According to PBEsol, Rb2NaRhF6 (Fm-3m, #225) (in the unit cell of K2NaRhF6) (remark: doubtful) has a hole effective mass (harmonic mean over directions) of 6.346 m_e.

At the PBEsol level, Cs2HgClBr3 (Immm) shows a hole effective mass (harmonic mean over directions) of 0.563 m_e, an isotropic shear modulus μ (Hill approximation) of 5.29 GPa, a Hill Young's modulus EH of 14.29 GPa, a Voigt-Reuss-Hill Poisson ratio ν_VRH of 0.349 and an aggregate compressional wave velocity VP of 2.202 km/s.